First-principles data

| compound | functional | ΔSr(T = 298 K, P = 1 bar) [J/(mol K)] | ZPE correction to ΔH_rxn [kJ mol⁻¹] |
|---|---|---|---|
| ligand-exchange channel leading from SiH2(CH2CH3)(N(CH3)2) + Zn(C2H5)2 to SiH(CH2CH3)2(N(CH3)2) + ZnH(C2H5) in the gas phase | ωB97X-D3(BJ) | -14.4 | -2.0 |